Computed values

crystal  functional  remark  conduction-band edge of the top layer above that of the bottom layer [eV]
monolayer MoTeS stacked on monolayer ZrSe2  r2SCAN+rVV10 with HSE06 band edges  -  0.173
monolayer TeO2 stacked on monolayer HfS2  r2SCAN+rVV10 with HSE06 band edges  -  1.91
monolayer MgAl2S4 stacked on monolayer In2Se3-oct  r2SCAN+rVV10 with HSE06 band edges  unreliable, as it has next to no gap  2.06
monolayer PdSe2 stacked on monolayer ZrS2  r2SCAN+rVV10 with HSE06 band edges  -  1.18